r2SCAN+U run on Mo₂O₃(PO₄)₂ (space group No. 8) finished: magnetic moment = 0.00 μB per atom
r²SCAN run on YTc₂Ge₂ (space group No. 139) finished: shear modulus = 29 GPa, Young's modulus = 82 GPa
r²SCAN run on MgSiTeO₆ (space group No. 102) finished: bulk modulus = 217 GPa
r2SCAN+U run on Nb₃MoO₈ (space group No. 8) finished: magnetic moment = 0.00 μB per atom
r2SCAN+DMFT at 600 K with a fixed double counting run on ErCoSi (space group No. 62) (remark: with mostly assumed scattering) finished: paramagnet's power factor at 600 K by DMFT = 0.1 μW/(cm K²), paramagnet's electronic thermal conductivity at 600 K by DMFT = 12.6 W/(m K)
PBEsol run on ZnPt2O5 (space group Pmn21) finished: magnetic moment = 0.00 μB per atom
r²SCAN run on GeSi₂ (space group No. 138) finished: magnetic moment = 0.00 μB per atom
r2SCAN's bands fitted to HSE06's (with spin-orbit coupling) run on BeCdSi2P4 (space group I-4) finished: band gap of the bands used, in HSE06 with spin-orbit coupling = 2.01 eV
r²SCAN run on CaSi₃F (space group No. 164), temperature: 300 finished: lattice thermal conductivity along c at 300 K by the Boltzmann equation in r2SCAN = 8.42 W/(m K)
r²SCAN run on CsBiInCl₆ (space group No. 216) finished: spin polarisation of the current, negative for the minority spin = 0.00 %, lowest plasma frequency of any direction = 2.56 eV, highest plasma frequency of any direction = 2.56 eV, resistivity times mean free path = 47.4 10⁻¹⁶ Ω m², resistivity times mean free path, along the best axis = 47.4 10⁻¹⁶ Ω m², resistivity times mean free path, along the worst axis = 47.4 10⁻¹⁶ Ω m²
r²SCAN run on Ta₂MoCN₂ (space group No. 156) finished: shear modulus = 245 GPa, Young's modulus = 598 GPa
r²SCAN run on Ba₃Nb₄O₁₂ (space group No. 229) finished: product of λ and the phonons' mean square energy in r2SCAN, with any correction for spin-orbit coupling = 493 meV², logarithmic mean energy of the phonons that couple in r2SCAN, with any correction for spin-orbit coupling = 39.1 meV